r2SCAN meta-GGA run on Li2Tl(CO3)(PO4) (space group P21/m, No. 11) finished: electron occupation of the 6s subshell per thallium atom = 0.8, occupied Tl 6s band centre relative to the VBM = -6.25 eV, electron occupation of the 6p subshell per thallium atom = 0.7, occupied Tl 6p band centre relative to the VBM = -4.41 eV, electron occupation of the 2p subshell per carbon atom = 1.4, occupied C 2p band centre relative to the VBM = -5.83 eV